Task: estimate the rMS-RPBEl result for tetragonal AlY2Zn2 [P4/mbm].
Answer: density of states within about 0.2 eV of the Fermi level 0.848 states/eV per atom

Task: estimate the optPBE-vdW result for monoclinic HgSe6Sn5(010) [C2/m] (18.8 Å thick film).
Answer: density of states within about 0.2 eV of the Fermi level 0.228 states/eV per atom

Task: estimate the PBEsol result for the (11-20) surface of Ba2PtPdGa6 [R-3m] (13.1 Å film) (remark: doubtful: the cells may differ in a second way, such as a distortion that only some of them made, so their differences needn't come from the stated change).
Answer: density of states within about 0.2 eV of the Fermi level 0.353 states/eV per atom

Q: What does r2SCAN give for ScAg2Zn [P4mm]?
A: The density of states within about 0.2 eV of the Fermi level is 0.578 states/eV per atom and the mean Fermi velocity is 4.353 10⁵ m/s.

Task: estimate the PBEsol result for rhombohedral Au3Sr(11-20) [R-3m] (11.7 Å thick film).
Answer: density of states within about 0.2 eV of the Fermi level 0.369 states/eV per atom

Q: What does r2SCAN give for the (10-10) surface of MgYNi2Ga2 [P-3m1] (14.4 Å film)?
A: The density of states within about 0.2 eV of the Fermi level is 0.647 states/eV per atom.

Task: estimate the LDA result for Ti2MoFe [P4/mmm].
Answer: density of states within about 0.2 eV of the Fermi level 0.784 states/eV per atom and mean Fermi velocity 4.501 10⁵ m/s

Q: What does LDA give for tetragonal Mg5NiZn4(110) [P4/mmm] (9.0 Å thick film)?
A: The density of states within about 0.2 eV of the Fermi level is 0.392 states/eV per atom.

Task: estimate the PBEsol result for the (110) surface of NiSe2 [I41/amd] (9.7 Å film).
Answer: density of states within about 0.2 eV of the Fermi level 0.534 states/eV per atom

Q: What does r2SCAN give for tetragonal H2PdZr2(100) [I4/mmm] (9.5 Å thick film)?
A: The density of states within about 0.2 eV of the Fermi level is 0.678 states/eV per atom.

Task: estimate the r2SCAN result for cubic PdPtScZr [F-43m].
Answer: density of states within about 0.2 eV of the Fermi level 0.795 states/eV per atom and mean Fermi velocity 4.642 10⁵ m/s

Q: What does HSE06 give for orthorhombic PtSi2Ti(010) [Pmn2_1] (5.6 Å thick film)?
A: The density of states within about 0.2 eV of the Fermi level is 0.509 states/eV per atom.

Q: What does WC give for hexagonal CuIn [P6/mmm]?
A: The density of states within about 0.2 eV of the Fermi level is 0.336 states/eV per atom.

Q: What does BEEF-vdW give for the (010) surface of Ti2ZnGe3 [Amm2] (9.1 Å film)?
A: The density of states within about 0.2 eV of the Fermi level is 0.826 states/eV per atom.

Task: estimate the r2SCAN result for cubic Tl3Yb(111) [Pm-3m] (10.9 Å thick film) (remark: doubtful).
Answer: density of states within about 0.2 eV of the Fermi level 0.679 states/eV per atom

Task: estimate the optB88-vdW result for tetragonal LaPRh [I4_1md].
Answer: density of states within about 0.2 eV of the Fermi level 0.568 states/eV per atom

Q: What does r2SCAN+SOC give for tetragonal AlLa5Mg4 [P4/mmm]?
A: The density of states within about 0.2 eV of the Fermi level is 0.996 states/eV per atom.

Q: What does BLYP give for Ti3Ir2NiIn2Al [Amm2]?
A: The density of states within about 0.2 eV of the Fermi level is 0.401 states/eV per atom.

Task: estimate the PBEsol result for trigonal Au2GaScZn2(11-20) [P-3m1] (6.7 Å thick film).
Answer: density of states within about 0.2 eV of the Fermi level 0.468 states/eV per atom

Task: estimate the PBEsol result for cubic Pd2SnTm(110) [Fm-3m] (4.7 Å thick film) (remark: doubtful).
Answer: density of states within about 0.2 eV of the Fermi level 2.925 states/eV per atom

Q: What does r2SCAN give for tetragonal CNTi2W2(100) [I-4m2] (8.4 Å thick film)?
A: The density of states within about 0.2 eV of the Fermi level is 0.692 states/eV per atom.

Task: estimate the r2SCAN+rVV10 result for orthorhombic Si6VW2 [Immm].
Answer: density of states within about 0.2 eV of the Fermi level 0.286 states/eV per atom

Q: What does HISS give for a thin film exposing the (110) face of Ta8Zn (thickness of about 14 Å, with substitution of the outermost Ta by Zr)?
A: The density of states within about 0.2 eV of the Fermi level is 0.897 states/eV per atom.

Task: estimate the r2SCAN result for orthorhombic Hf3Se(010) [Cmcm] (10.2 Å thick film).
Answer: density of states within about 0.2 eV of the Fermi level 0.918 states/eV per atom

Q: What does r2SCAN give for tetragonal GeMoSi(110) [P4/mmm] (6.9 Å thick film)?
A: The density of states within about 0.2 eV of the Fermi level is 0.699 states/eV per atom.

Task: estimate the r2SCAN result for tetragonal CoRuSc4 [I422].
Answer: density of states within about 0.2 eV of the Fermi level 0.925 states/eV per atom

Q: What does PBEsol give for a thin film exposing the (010) face of Fe5Ni (~15 Å slab cut parallel to {110} of the cubic parent structure, with Ru occupying the outermost Fe sites) (remark: doubtful)?
A: The density of states within about 0.2 eV of the Fermi level is 1.560 states/eV per atom, the spin polarisation near the Fermi level is 4.75 % and the largest spin moment on one atom is 1.597 μB.

Q: What does PBEsol give for tetragonal NbPd2(110) [I4/mmm] (4.7 Å thick film)?
A: The density of states within about 0.2 eV of the Fermi level is 0.923 states/eV per atom.

Task: estimate the LDA result for tetragonal MoSnTi(110) [I4/mmm] (8.9 Å thick film).
Answer: density of states within about 0.2 eV of the Fermi level 0.979 states/eV per atom

Task: estimate the LDA result for cubic AgAuMg2(110) [Fm-3m] (18.5 Å thick film).
Answer: density of states within about 0.2 eV of the Fermi level 0.311 states/eV per atom

Task: estimate the r2SCAN+D3(BJ)-ATM+SOC result for orthorhombic AuPd4W [Pmmm].
Answer: density of states within about 0.2 eV of the Fermi level 0.533 states/eV per atom

Task: estimate the PBEsol result for hexagonal Hg2Yb(11-20) [P6/mmm] (9.7 Å thick film) (remark: doubtful).
Answer: density of states within about 0.2 eV of the Fermi level 1.360 states/eV per atom